Computed values

| Formula | Symmetry | Theory | Permittivity at 633 nm (ε1) | Permittivity at 633 nm (ε2) |
|---|---|---|---|---|
| cubic GaIrMnCr | F-43m, no. 216 | DFT (r2SCAN) | 7.8 | 24 |
| trigonal In₂PtPd₃Y₂ | P3m1, no. 156 | DFT (r2SCAN) | -4.3 | 7.9 |
| cubic Ir₂MgSi | Fm-3m, no. 225 | DFT (r2SCAN) | 3.2 | 16 |
| tetragonal SnCu₂Ca₅ | I4/mcm, no. 140 | DFT (r2SCAN) | -6.6 | 16 |
| hexagonal PtHf₂P₂ | P6₃/mmc, no. 194 | DFT (r2SCAN) | 5.0 | 21 |
| monoclinic Pd₅RhSc₄ | C2/m, no. 12 | DFT (r2SCAN) | -0.95 | 16 |
| cubic PuCdRb₂O₆ | Fm-3m, no. 225 | DFT (r2SCAN) | 5.3 | 0.40 |
| monoclinic BiLa₄SeS₂ | P2/m, no. 10 | r2SCAN+rVV10 | 3.5 | 4.1 |
| Sc3Rh2Al | P4/mmm | DFT (r2SCAN) | -1.8 | 16 |
| tetragonal Ru₂ZrY | P4/mmm, no. 123 | DFT (r2SCAN) | -0.18 | 18 |
| rhombohedral Y₈CAs₃Se₄ | R-3m, no. 166 | DFT (r2SCAN) | 6.3 | 1.8 |
| orthorhombic SnPd₂Y₂ | Immm, no. 71 | DFT (r2SCAN) | -5.1 | 16 |
| tetragonal Sn₂Pd₂La | I4/mmm, no. 139 | DFT (r2SCAN) | -1.4 | 11 |
| orthorhombic PdIrCa₂P₂ | Pmc2₁, no. 26 | DFT (r2SCAN) | 4.3 | 12 |
| tetragonal Cu₄MgSr₂Si₃ | P-4m2, no. 115 | DFT (r2SCAN) | -5.1 | 10 |
| La2Mg3Ga2 | C2/m | DFT (r2SCAN) | -4.0 | 25 |
| orthorhombic InZr₃Hf₂ | Pmc2₁, no. 26 | DFT (r2SCAN) | -1.1 | 25 |
| orthorhombic palladium silicide | Pnma, no. 62 | DFT (r2SCAN) | 3.7 | 24 |
| rhombohedral InAu₄Ca₃ | R-3m, no. 166 | DFT (r2SCAN) | -14 | 14 |
| orthorhombic Al₅Ga₄ | Cmmm, no. 65 | DFT (r2SCAN) | -53 | 29 |
| tetragonal HgCsCl₂ | I4/mmm, no. 139 | r2SCAN+rVV10 | 5.2 | 2.3 |
| cubic InAgCu₂ | Fm-3m, no. 225 | DFT (r2SCAN) | -11 | 1.2 |
| cubic NiHfSb | F-43m, no. 216 | DFT (r2SCAN) | 11 | 6.0 |
| tetragonal AlAuV₂ | I4/mmm, no. 139 | DFT (r2SCAN) | 15 | 18 |
| La2Te | Cmcm | r2SCAN+rVV10 | -5.0 | 12 |
| hexagonal Al₃PdNi₂Hf₃ | P-62m, no. 189 | DFT (r2SCAN) | 9.1 | 31 |
| hexagonal CuNb₄C₂S | P-6m2, no. 187 | DFT (r2SCAN) | -1.7 | 18 |
| Ti2MnIr2AgAl2 | P-4m2 | DFT (r2SCAN) | 17 | 20 |
| MoIr | P4/mmm | DFT (r2SCAN) | 2.4 | 36 |
| tetragonal Pd₄La₄Sr | I4/m, no. 87 | DFT (r2SCAN) | -4.3 | 9.6 |
| Pt6InGe | P4/mmm | DFT (r2SCAN) | 8.9 | 38 |
| orthorhombic Al₂Ag₃Sr | Cmcm, no. 63 | DFT (r2SCAN) | -6.9 | 19 |